First-principles data

[PBEsol] orthorhombic RhCoTiSi (space group Cmmm), at 5 GPa: V/N = 12.3 Å3/atom
[PBEsol] SnSi4O9 (space group C2): V/N = 11.1 Å3/atom
[rVV10] cubic krypton (space group Fm-3m), at 2 GPa: V/N = 35.0 Å3/atom
[PBEsol] monoclinic Li2MgSiS4 (space group C2): V/N = 20.0 Å3/atom
[TM] orthorhombic Co2NbB4 (space group Immm): V/N = 8.3 Å3/atom
[r²SCAN+D3(BJ)] rhombohedral ordered In0.75Ga0.25Se (space group R3m): V/N = 28.2 Å3/atom
[PBEsol] tetragonal Ni8AuRhV2 (space group P-4m2): V/N = 11.6 Å3/atom
[PBEsol] cubic In3MnSr (space group Pm-3m): V/N = 25.7 Å3/atom
[rVV10] monoclinic ReNbSe4 (space group Pm): V/N = 21.6 Å3/atom
[MACE-MPA-0 (machine-learned potential)] trigonal Ta5HfC3Ge3 (space group P3m1): V/N = 17.3 Å3/atom
[PBEsol] cubic AgBSi4N4 (space group P-43m): V/N = 27.9 Å3/atom
[r²SCAN+rVV10] orthorhombic Al5Ni6Ge (space group Cmmm): V/N = 11.7 Å3/atom
[PBEsol] trigonal PdRh2 (space group P-3m1): V/N = 13.8 Å3/atom
[r²SCAN] RbMgBiCl6 (space group P312), at 3 GPa: V/N = 27.7 Å3/atom
[HSE06] trigonal Al4In2P5Sb (space group P3m1), (10-10)-plane biaxial strain: +0.5%: V/N = 23.7 Å3/atom
[PBEsol] Mn5Ga6 (space group Immm): V/N = 13.3 Å3/atom
[r²SCAN] tetragonal Zr2Pr2O5S2 (space group I4/mmm), at 10 GPa: V/N = 16.4 Å3/atom
[PBEsol] monoclinic CdLi2SiS2Se2 (space group C2): V/N = 21.7 Å3/atom
[LDA] orthorhombic HgCa2O3 (space group Immm): V/N = 13.4 Å3/atom
[MACE-MPA-0 (machine-learned potential)] MgAg4P2 (space group P42/mnm): V/N = 19.1 Å3/atom
[PBEsol] tetragonal NiCeAs2 (space group P4/nmm): V/N = 18.3 Å3/atom
[HSE06] tetragonal Hg2Pb3S5 (space group I4/mmm): V/N = 24.6 Å3/atom
[r²SCAN] tetragonal La4PTe3 (space group I4/mmm): V/N = 32.7 Å3/atom
[PBEsol] Sr3IrO6 (space group Fm-3m) (remark: doubtful): V/N = 15.0 Å3/atom